compound  space group  system  functional  remark  result
ordered MoS<sub>0.5</sub>Se<sub>1.5</sub>  -  Te dopant on a Se site (TeSe) (site 2 of 3) in a sheet, 1/18 substitution  r²SCAN  -  theoretical largest energy gap near the Fermi level 1.546 eV; theoretical energy separation between the highest filled and lowest empty states 1.546 eV
cubic HfCrFeAl  F-43m  neutral Hf vacancy defect (VHf), 32-atom supercell, referenced to the pure elements  PET-OMat-S (machine-learned potential)  -  formation energy 1.77 eV
tetragonal Ca<sub>2</sub>Pt<sub>4</sub>ZnSi<sub>3</sub>  P-4m2  neutral Ca-on-Zn antisite defect (CaZn), 40-atom supercell, referenced to the pure elements  PET-MAD-S 1.6 (machine-learned potential)  -  formation energy 0.49 eV
monoclinic Al<sub>5</sub>NAs<sub>4</sub>  Cm  neutral F in an interstitial position (F<sub>i</sub>), 30-atom supercell, referenced to the pure elements  HSE  doubtful: it includes the strain energy of another functional's geometry  formation energy -3.53 eV